spin-polarized r²SCAN+rVV10 on geometries relaxed without spin gives a shorted capacitor of polar (Pca21) ZrO2 (001) between Ti-ended TiN(111) electrodes (8 cation planes thick, rock-salt TiN strained to fit the film, abrupt single-domain model, polarization counted from cubic fluorite, with 1/2 F added for each outermost cation at its top interface) (remark: not checked against measurements) an areal energy difference ΔE/A (polarised up minus polarised down) of -0.17 J m⁻².
r²SCAN+rVV10 gives a short-circuited TiN(111)/Hf₀.₅Zr₀.₅O₂(001)/TiN(111) capacitor with a polar Pca2_1 film and Ti-terminated electrodes (8 cation planes thick, ordered alloy, rock-salt TiN strained to fit the film, abrupt single-domain model, polarization counted from cubic fluorite, with La in place of all the outermost cations and 1/2 O removed for each outermost cation at its top interface) (remark: not checked against measurements) an areal energy difference ΔE/A (polarised up minus polarised down) of -0.30 J m⁻² and a voltage on the top electrode that equalizes the depths of the two ferroelectric wells, to first order of 0.33 V.
LDA on r²SCAN+rVV10 geometries gives a short-circuited RuO₂(100)/Hf₀.₅Zr₀.₅O₂(001)/RuO₂(100) capacitor with a polar Pca2_1 film and O-terminated electrodes (8 cation planes thick, ordered alloy, rutile RuO2 strained to fit the film, abrupt single-domain model, polarization counted from cubic fluorite, with 1/2 O added for each outermost cation at its top interface) (remark: not checked against measurements) an areal energy difference ΔE/A (polarised up minus polarised down) of -0.73 J m⁻².